At the r²SCAN level, CsKTeO3 [P-3m1] shows an electron density of states mass of 2.5 m_e, an effective density of conduction states at 300 K of 1e+20 per cm³, a distance to the next conduction band of 0.71 eV, a hole mass of 4.2 m_e, a hole density of states mass of 13 m_e and an effective density of valence states at 300 K of 1.2e+21 per cm³.

At the r²SCAN level, Y3GaOS [P2_1/m] shows a reflectance (450 nm) of 27 %, a reflectance (550 nm) of 41 %, a reflectance (633 nm) of 46 % and a reflectance (650 nm) of 46 %.

At the r2SCAN+rVV10 level, C20H24CdCl2N4O10 [P-1] shows a volume of 9 Å³ per atom.

According to r2SCAN+rVV10, C8H20Cl2N2O3Pt [P-1] has a mean electron mass of 3.60 electron masses.